GaAl2N3 in Immm, at 4 GPa | PET-OMat-S+D3(BJ) (machine-learned potential) | orientation-averaged phonon thermal conductivity at room temperature: 30.11 W/(m·K) | isotropic average of the lattice thermal conductivity tensor at room temperature in the absence of isotopic disorder: 30.37 W/(m·K)
AlRuTa in Imma, #74 | optPBE-vdW | density of states within about 0.2 eV of the Fermi energy: 1.107 states/eV per atom
Yb6NbO12 in R-3 | MACE-MPA-0 (machine-learned potential) | mean atomic volume: 13.4 Å³ per atom
FeNiZr4 in P4/mmm, #123 | DFT (PBEsol) | net spin moment: 0.10 Bohr magnetons per atom
GePbPt2Zr2 in R3m, #160 | DFT-LDA (remark: doubtful: it includes the strain energy of another functional's geometry) | formation energy from the elements: -0.88 eV/atom
Ni2P2Zr in P-3m1, #164 | RPA@r2SCAN | formation energy from the elements: -0.89 eV/atom
H6IrLa in R-3m, #166, (11-20) plane strained biaxially by +2.4% | HISS | calculated band gap E_g: 3.82 eV
antiperovskite InMn3N in Pm-3m, #221 | DFT (PBEsol) | net spin moment: 0.63 Bohr magnetons per atom [experiment: saturation moment per atom 0.618 μB (perovskite, ferromagnetic, per Mn atom)]